First-principles data

1. GaAs, $\mathrm{V_{As}}$-$\mathrm{Cu_{Ga}}$ pair, in its lowest form at each charge: HSE06 change in formation energy at a hydrostatic volume change of -1.5% (charge +1, Fermi level at the valence band top) 94 meV, change in formation energy at a hydrostatic volume change of +1.5% (charge +1, Fermi level at the valence band top) -100 meV, change in formation energy at -2% biaxial strain in the (001) plane in the most favourable orientation (charge +1, Fermi level at the valence band top) 180 meV, change in formation energy at +2% biaxial strain in the (001) plane in the most favourable orientation (charge +1, Fermi level at the valence band top) -54 meV, change in formation energy at -1% strain under uniaxial stress along [110] in the most favourable orientation (charge +1, Fermi level at the valence band top) 71 meV, change in formation energy at +1% strain under uniaxial stress along [110] in the most favourable orientation (charge +1, Fermi level at the valence band top) -26 meV
2. bare rutile TiO2(110), reaction Hf(NMe2)4 → Hf(NMe2)3* + NMe2* (dissociative adsorption), 1.15 nm² cell: r2SCAN+rVV10 (remark: not checked against measurements; charge probably enters the slab's conduction band, so it's sensitive to the k-mesh and method; sensitive to the slab's thickness) adsorption energy before reaction (negative if bound) -2.67 eV
3. cubic rocksalt (B1) AlN with 8.33% dysprosium substitution on the cation sublattice, stress-free, one quasi-random Al44Dy4N48 cell: r2SCAN+rVV10 effective coordination number of Al 5.8, mean bond length of Al 2.040 Å, effective coordination number of Dy 6.0, mean bond length of Dy 2.244 Å, effective coordination number of N 5.7, mean bond length of N 2.050 Å
4. cleavage of free HfCl$_{4}$(AsH$_{3}$)⁺ into HfCl$_{3}$(AsH$_{3}$) and Cl with the charge retained on the Cl fragment: ωB97M-V//ωB97X-D3(BJ) (remark: not checked against measurements) dissociation energy at 0 K 8.55 eV